{"compound": "O₂ interstitial in amorphous In-Zn oxide with a cation ratio of In:Zn = 1:5", "system": "site by a void, relaxed structure for q = 0: triplet O₂, r(O–Zn) = 2.34 Å at one end, no O–metal bond at the other", "method": "DD-PBE0", "remark": "a learned potential made the glass; not checked against measurements, and a related check on crystals missed; one site in one model; includes a lasting rearrangement of the glass", "correlation energy U [eV]": 1.55}
{"compound": "Sc–O bond cleavage in Sc(OH)₂(H₂O)-OSc(OH)₂(H₂O) (a cluster model of Sc₂O₃) by HF₂⁻ in aqueous solution", "system": "plus 3 explicit H2O, etchant conc. 1 M, route beginning with attachment of the incoming group to the metal", "method": "r²SCAN-D4/SMD//B3LYP-D4", "remark": "this method missed its lab check; the metal has fewer neighbors than in many solids, so may react far more easily than its film; the metal may hold too few waters; ωB97M-V's barriers on metals are below measured ones; forms with a further bridge, which can be much lower, were left out", "ΔG‡ at 25 °C (maximum rise in G from the reactants or any prior minimum) [kJ mol⁻¹]": 45.4, "log10 of the Eyring rate constant per bond (s⁻¹) at 25 °C and 1 M etchant": 4.8}
{"compound": "gaseous SnMe3F", "system": "name: fluorotrimethyltin", "method": "CCSD(T)//ωB97X-D3(BJ)", "remark": "not checked against measurements; the ion is at best metastable", "anion VDE [eV]": 1.50}
{"compound": "HF on the bare In₀.₅Ga₀.₅As(110) surface", "system": "intact molecule, surface coverage 0.69 nm^-2", "method": "r²SCAN+rVV10", "remark": "the alloy is an ordered stand-in", "closest bonding distance of adsorbate F to surface In [Å]": 2.48, "largest F-H bond length change upon adsorption [Å]": 0.045}
{"compound": "gaseous SnMeI3", "system": "name: triiodo(methyl)tin", "method": "B2GP-PLYP-D3(BJ)//ωB97X-D3(BJ)", "remark": "not checked against measurements; probably a little low, as the bonds to iodine come out too short", "vertical electron affinity EA_v [eV]": 0.93, "anion VDE [eV]": 2.80}
{"compound": "In-Ga-Zn oxide (amorphous, 5:1:6 metal atomic ratio)", "system": "Zn atom (bonded to 4 O; 3.78 Å from the defect) at an O vacancy holding one H (charge -1; as H on metal; the missing O was bonded to 2 In and 2 Zn; nearest metals Zn at 1.9 Å, In at 2.1 Å, In at 2.1 Å, Zn at 2.5 Å and In at 3.2 Å)", "method": "HSE06 on r²SCAN geometries", "remark": "such values missed their lab check; a learned potential made the glass; it may ionize in a larger cell; metals trap two of the electrons, and in HSE06 such forms are almost never as stable as charge +1", "⁶⁷Zn C_Q [MHz]": 23.2}
{"compound": "a free-standing (110) film of 8 cation layers cut from polar orthorhombic (Pca21) ZrO2", "system": "polar axis c, with 1 × (O replaced by 2 Cl) on each face per 37 Å² cell", "method": "r²SCAN+rVV10", "remark": "not checked against measurements; the k-mesh can miss a band edge", "ionisation energy (mean of both faces) [eV]": 8.34, "electron affinity averaged over both surfaces [eV]": 4.41, "calculated energy gap (counting any surface states) [eV]": 3.94}
{"compound": "Al at the Σ3 (110) twist grain boundary in bcc Mo", "system": "one solute atom per 0.84 nm²", "method": "r2SCAN meta-GGA", "remark": "not checked against measurements", "FS segregation energy with the solute in its most stable site on either fracture surface, substitutional site in bulk Mo as zero (negative = bound) [eV]": -0.77}
{"compound": "t-hafnium(IV) oxide", "system": "O-site C", "method": "r2SCAN meta-GGA", "Q_Bader(C), q = +6 [e]": 2.35, "Q_Bader(C), q = -2 [e]": -1.99}
{"compound": "indium gallium zinc oxide (InGaZnO₄)", "space_group": "P2/m", "system": "Al–vacancy complex (Al_Ga–V_Ga), host with row-type Ga–Zn order, defect in charge state q = -3", "method": "r2SCAN meta-GGA", "atoms-in-molecules (AIM) charge of one oxygen atom 1.1 Å from the defect's center [e]": -1.44, "⟨q_Bader⟩ over 2 O atoms at 2.5 Å from the defect centre [e]": -1.43, "atoms-in-molecules (AIM) charge of one zinc atom 2.5 Å from the defect's center [e]": 1.34, "⟨q_Bader⟩ over 2 O atoms at 2.7 Å from the defect centre [e]": -1.25, "atoms-in-molecules (AIM) charge of one oxygen atom 2.8 Å from the defect's center [e]": -1.37, "atoms-in-molecules (AIM) charge of one zinc atom 2.8 Å from the defect's center [e]": 1.32}
{"compound": "one Cl atom filling a single Si vacancy 3.0 Å beneath the Co/Si-terminated (100) facet of CoSi", "method": "BEEF-vdW on rescaled rev-vdW-DF2 geometries", "remark": "the same calculation in rev-vdW-DF2 missed its lab check on pure metals; the clean slab may be magnetic", "E_f(Cl_Si) vs. HCl(g) − 0.5 H₂(g) and solid Si [eV]": 4.93}
{"compound": "gaseous MoCl(OEt)", "system": "name: chloro(ethoxo)molybdenum", "method": "PBE0-D3(BJ)//ωB97X-D3(BJ)", "ΔE_elec(triplet − quintet) [eV]": 0.79}
{"compound": "Pca2₁ HfO₂ with 3.12% Sr on cation sites, compensated by vacancies on 1.56% of O sites", "system": "Hf₃₁SrO₆₃ SQS supercell, one configuration, matched to the polar phase's (111) plane at -3% biaxial strain, own lowest-energy orientation", "method": "DFT-LDA", "remark": "not checked against measurements", "shortest pseudocubic lattice parameter [Å]": 4.942, "bpc (apc ≤ bpc ≤ cpc) [Å]": 4.959, "length of the longest pseudocubic cell edge [Å]": 5.129}
{"compound": "polar orthorhombic (Pca2_1) ZrO₂, La on 6.25% of cation sites, Si on 3.12% of cation sites, compensating O vacancies on 1.56% of O sites", "system": "zero external stress, single Zr₂₉La₂SiO₆₃ SQS cell, concerted ferroelectric switching by O migration across the cation layers via Pbcm", "method": "DFT-LDA", "remark": "the same calculation in r2SCAN+rVV10 missed its lab check; real films switch at far lower fields", "intrinsic coercive field for forward switching, from the steepest slope of the energy path [MV/cm]": 16.9, "intrinsic coercive field from max. dE/dP along the path, backward switching [MV/cm]": 13.3}
{"compound": "Σ33 (441)[1-10] symmetric tilt grain boundary in fcc Au", "method": "LAK + Landauer transport", "remark": "the same calculation in r2SCAN missed its lab check", "specific resistance (resistance × area) [fΩ m²]": 0.179, "mean electron reflectance [%]": 13.8, "Landauer G/A [×10¹⁵ S/m²]": 0.7729}
{"compound": "methylated a-SiO₂ representing SiOCH, with surface densities of 2.8 nm⁻² for Si-CH₃ and 1.4 nm⁻² for OH", "system": "reaction O-H* + PH3 → O-PH2* + H2, lateral cell area: 1.45 nm²", "method": "optB88-vdW//r²SCAN+rVV10", "remark": "not checked against measurements; one patch of a glass that a learned potential made; the slab may have a lower form", "reaction energy to the adsorbed products, relative to the separated reactants [eV]": -0.04, "reaction energy including product desorption, relative to the separated reactants [eV]": 0.02, "reaction energy for desorption of the gaseous product [eV]": 0.06}
{"compound": "trisilylamine adsorbed on bare RuAl(110)", "system": "coverage 1.00 per nm², reacted: split into Si3NH4 (on Al and Ru) and 5 × H (on Ru), 5 Si-H bonds opened", "method": "r²SCAN+rVV10", "remark": "this method missed its lab check", "reactive chemisorption energy, gas-phase reference (negative = exothermic) [eV]": -7.21}
{"compound": "three-step Ir(MeCp)(COD)/NH₃/H₂ process for thermal ALD of Ir on Ir(111)", "system": "doses: 10 Pa for 2 s then 100 Pa for 10 s then 100 Pa for 10 s, with 5 s purges, cod: 1,5-cyclooctadiene", "method": "a mean-field microkinetic model on optB88-vdW//rev-vdW-DF2 (worse than guessing on published processes)", "remark": "this model missed its lab check; the model has no sink for the precursor's carbon, so any that stays limits growth; no growth of Ir, with solid C favoured; that may be false, as this functional puts deposition too far uphill", "net growth per cycle (GPC) of Ir at 100 °C [atoms/nm²]": 0.00, "net growth per cycle (GPC) of Ir at 300 °C [atoms/nm²]": 0.058}
{"compound": "TiN (100), bare", "system": "reaction Ru(chd)(CO)3 → C9H7O3Ru* + H* (by C-H scission, on the surface's metal atoms; Ru(chd)(CO)3 = tricarbonyl(1,3-cyclohexadiene)ruthenium) at a full inhibitor layer of butanethiol (bound by BuSH → C4H9S* + ½ H2; 5.6 per nm²), less one molecule per cell,, lateral cell area: 1.78 nm²", "method": "r²SCAN+rVV10", "remark": "not checked against measurements; from a constrained structure, not a true saddle; the reference layer relaxed to a lower form", "ΔE‡ relative to the separated reactants [eV]": 2.73, "activation energy Ea referenced to the adsorbed state [eV]": 3.22, "transition-state destabilization by the inhibitor (positive if raised), inhibited minus uninhibited surface at their respective best sites [eV]": 3.08}
{"compound": "a free-standing (112) film of 7 cation layers cut from tetragonal (P42/nmc) Hf0.5Zr0.5O2", "system": "indexed on a 3.6 × 3.6 × 5.2 Å cell, Hf and Zr in alternate planes, bare", "method": "LDA on r²SCAN+rVV10 geometries", "remark": "not checked against measurements; the film left that phase as it relaxed, and what it became depends on the search", "surface excess energy per unit area relative to the parent crystal, averaged over both sides [J m⁻²]": 1.814, "E − E(bulk monoclinic P21/c) [meV per cation]": 677.8, "magnitude of the vacuum-level step across the film [eV]": 0.01}
{"compound": "V_O near the SiO₂/4H-SiC(11-20) interface", "system": "0.6 Å deep in a-SiO₂, measured from interface 1", "method": "r2SCAN meta-GGA", "remark": "one site in one model; one charge is only metastable; the same calculation in HSE06 missed its lab check", "(+2/+1) charge transition level above the VBM of 4H-SiC [eV]": -0.57, "(+1/0) charge transition level above the VBM of 4H-SiC [eV]": -0.09}
{"compound": "gas-phase reaction MoO2Br2 → MoO2Br + Br", "method": "r²SCAN-D4//PBE0-D3(BJ)", "bond dissociation enthalpy (BDE) at 298 K [kJ mol⁻¹]": 367.1}
{"compound": "cobalt monoaluminide (CoAl)", "space_group": "Pm-3m", "system": "free-standing wire, 0.42 nm across and running along [111],, 6-atom Al₃Co₃ repeat unit, axial transport at 300 K", "method": "RPBE on rescaled PBEsol geometries", "remark": "not checked against measurements", "ballistic-limit conductance (chemical potential shift Δμ = -0.2 eV) [G₀]": 2.59, "ballistic-limit conductance (chemical potential shift Δμ = -0.1 eV) [G₀]": 3.34, "ballistic-limit conductance (chemical potential shift Δμ = +0.1 eV) [G₀]": 3.47, "ballistic-limit conductance (chemical potential shift Δμ = +0.2 eV) [G₀]": 3.10}
{"compound": "clean (2×2)-reconstructed GaN(0001) with gallium adatoms", "system": "reaction N2H4(g) → NH2* + NH2* (dissociative adsorption; NH2 goes to the Ga rest atom and NH2 to the Ga adatom) at an adatom and the nearest rest atom (bare Ga and bare Ga), 1.05 nm² slab cell", "method": "transition-state theory on r²SCAN+rVV10", "remark": "this method missed its lab check on barriers", "log10 k (s⁻¹) for barrier crossing from the adsorbed state, 700 °C": 7.8, "log10 k (s⁻¹) for barrier crossing from the adsorbed state, 900 °C": 8.8, "log10 k (s⁻¹) for barrier crossing from the adsorbed state, 1100 °C": 9.5}